{"formula": "S at the (21-31) twin interface of hcp Ru", "case": "one solute per 0.93 nm² of boundary area", "xc": "PBEsol", "remark": "only its sign in r2SCAN was checked against measurements", "Rice-Wang embrittlement energy per solute atom, signed negative for embrittlers and positive for cohesion enhancers, solute not redistributed after cleavage [eV]": -2.27}
{"formula": "In at the Σ7 symmetric tilt GB with (321) boundary plane and [-111] rotation axis in fcc Cu", "case": "one solute per 0.96 nm² of boundary area", "xc": "r²SCAN", "remark": "only its sign was checked against measurements", "Rice-Wang change in work of separation per solute atom, solute at its most stable site on either fracture surface (negative if embrittling) [eV]": -0.56, "segregation-induced change in ideal work of fracture per unit area, solute at its most stable site on either fracture surface [J/m2]": -0.09}
{"formula": "substitutional P on an Si site at the coincidence interface between tetragonal MoSi2(110) and O-terminated α-quartz SiO2(0001)", "case": "area per solute 1.59 nm², supercell with 9:7 surface cells, rotation angle 19°, in-plane strains in SiO2 of 4.4% and 4%", "xc": "RPBE", "remark": "the same calculation in r2SCAN missed its lab check; an idealized interface, with no sites tried inside the SiO2; the partner has distorted; the conductor would break within itself first; the fracture surfaces are metastable; the bare oxygen-rich face may have a lower form", "Rice-Wang change in cleavage work per impurity atom (negative when embrittling), impurity left on the MoSi2 side of the cleaved interface [eV]": -1.10}
{"formula": "Zn_Al at the Σ3 (111)[1-10] STGB in CsCl-type NiAl", "case": "one solute per 0.57 nm² of boundary area", "xc": "RPBE", "remark": "not checked against measurements; the fracture surfaces are metastable", "Rice-Wang change in work of separation per solute atom, solute at its most stable site on either fracture surface (negative if embrittling) [eV]": -0.49}
{"formula": "Be solute at the CSL-matched Cu(111)‖Ru(0001) interface", "case": "1 solute per 0.72 nm², 13:12 surface unit cell match, twist angle 16.1°, Ru strain -2.7% and -2.7%", "xc": "PBEsol", "remark": "the same calculation in r2SCAN missed its lab check; an idealized interface, with no sites tried inside the Ru; the conductor would break within itself first", "Rice-Wang change in work of separation per solute atom, solute on the Cu fracture surface (negative if embrittling) [eV]": 0.27}
{"formula": "interfacial V at coincident Mo(001)/TiN(001)", "case": "area per solute 0.79 nm², supercell with 8:9 surface cells, rotation angle 45°, in-plane strains in TiN of -0.7% and -0.7%", "xc": "r²SCAN", "remark": "this method missed its lab check; an idealized interface, with no sites tried inside the TiN", "Rice-Wang change in cleavage work per impurity atom (negative when embrittling), impurity left on the TiN side of the cleaved interface [eV]": 3.41, "ΔW_sep/A, solute on the TiN fracture surface [J/m2]": 0.69}
{"formula": "carbon at the [1-10] tilt Σ3 (112) symmetric coincidence-site-lattice grain boundary in BCC W", "case": "one solute per 0.74 nm² of boundary area", "xc": "r²SCAN", "remark": "only its sign was checked against measurements", "Rice-Wang embrittlement energy per solute atom, signed negative for embrittlers and positive for cohesion enhancers, solute not redistributed after cleavage [eV]": -0.24, "change in ideal work of separation per area, solute remaining where cleavage leaves it [J/m2]": -0.05}
{"formula": "fcc Rh Σ9 (114)[1-10] symmetrical tilt grain boundary with Mg impurity", "case": "one solute per 1.23 nm² of boundary area", "xc": "PBEsol", "remark": "only its sign in r2SCAN was checked against measurements; the fracture surfaces are metastable", "Rice-Wang embrittlement energy per solute atom, signed negative for embrittlers and positive for cohesion enhancers, solute not redistributed after cleavage [eV]": 0.20}
{"formula": "Si segregant at the Σ11 (332)[1-10] STGB in fcc Al", "case": "one solute per 1.12 nm² of boundary area", "xc": "RPBE", "remark": "only its sign in r2SCAN was checked against measurements", "Rice-Wang change in work of separation per solute atom, solute at its most stable site on either fracture surface (negative if embrittling) [eV]": -0.17}
{"formula": "Zn at the Ir(111)/3C-SiC(111) coincidence interface with Si-terminated SiC", "case": "area per solute 0.77 nm², supercell with 4:3 surface cells, rotation angle 30°, in-plane strains in SiC of 1.9% and 1.9%", "xc": "RPBE", "remark": "the same calculation in r2SCAN missed its lab check; an idealized interface, with no sites tried inside the SiC; the conductor would break within itself first; includes a transfer of charge that parted faces wouldn't have", "Rice-Wang change in cleavage work per impurity atom (negative when embrittling), impurity left on the SiC side of the cleaved interface [eV]": -0.52}
{"formula": "Cu substituting for Si at the coincidence interface of tetragonal MoSi2(110) with bcc Ta(110)", "case": "one solute atom per 1.06 nm², matched at 3:7 surface cells, rotated by 24.7°, Ta strained by 1.4% and -3.1%", "xc": "PBEsol", "remark": "the same calculation in r2SCAN missed its lab check; an idealized interface, with no sites tried inside the Ta; the conductor would break within itself first", "Rice-Wang change in cleavage work per impurity atom (negative when embrittling), impurity left on the MoSi2 side of the cleaved interface [eV]": -0.60}
{"formula": "Ti substituting for Sc at the coincidence interface of Al3Sc(111) with Ti(0001)", "case": "one solute atom per 0.87 nm², matched at 1:4 surface cells, rotated by 0°, Ti strained by -1.6% and -1.6%", "xc": "r²SCAN", "remark": "this method missed its lab check; an idealized interface, with no sites tried inside the Ti; the conductor would break within itself first", "Rice-Wang change in cleavage work per impurity atom (negative when embrittling), impurity left on the Al3Sc side of the cleaved interface [eV]": 0.11, "ΔW_sep/A, solute on the Al3Sc fracture surface [J/m2]": 0.02}